compound & case & functional & remark & segregation energy from interstitial solution in bulk copper (negative when the solute is bound) [eV] \\
\hline
fcc Cu Σ9 (221)[1-10] symmetrical tilt grain boundary with H impurity & substituting for Cu 0.7 Å from the boundary plane, one solute atom per 0.77 nm² & DFT-r2SCAN & this method missed its lab check; the solute relaxes over 1 Å off that site & 0.42 \\